When the point defect Sb_{Ge} (site 2 of 3) in monoclinic ordered Ge1.5Si1.5N4 [Pm] (site fraction 1/6) is calculated with GGA-PBEsol, the lattice parameter a is 7.825 Å, the b is 3.035 Å, the c is 7.979 Å, the average nearest-neighbor distance at the 4-coordinate dopant site is 2.030 Å and the relative change in mean atomic volume is 1.361 %.
When monoclinic TiSn3S4Se4 [C2/m] is calculated with r²SCAN, the formation energy is -0.65 eV/atom.
We ran PET-OMAD-S (machine-learned potential) on the point defect Zn_{Ga} in CuAu-I ordered In0.5Ga0.5As [P-4m2] (site fraction 1/8) and found that its substitutional energy is 0.42 eV.
We ran WC on the (110) facet of tetragonal Fe-Co-Ni compound Fe2CoNi [P4/mmm] (6.8 Å thin film) and found that its N(E) within ~0.2 eV of E_F is 1.277 states/eV per atom, its spin polarization near E_F is -24.08 % and its maximum spin magnetic moment on a single atom is 2.705 Bohr magnetons.
When the (110) facet of gallium(III) antimonide (4.4 Å thin film) is calculated with HSE, the VBM depth below vacuum is 5.26 eV. In the lab, the (110) surface of GaSb (F-43m) shows an ionisation energy of 4.79 eV (single crystal, (110) face, 1x1 surface).
We ran HSE on 4H-carborundum and found that its calculated largest gap near E_F is 3.228 eV and its calculated E_LUMO − E_HOMO is 3.228 eV. Experimentally, SiC (P63mc) has a band gap of 3.26 eV (4H, below 5 K).
When the neutral point defect V_{S} (next to 3 W) in trigonal WMoS2Te2 [P3m1] (24 atoms per supercell, pure elements as reference) is calculated with r2SCAN+rVV10 (remark: doubtful: it includes the strain energy of another functional's geometry), the defect formation enthalpy ΔH_f is 3.82 eV.
We ran GW (G0W0 from PBE) on cubic Ti4Ni4Si3Ge [P-43m] and found that its calculated energy gap is 1.06 eV.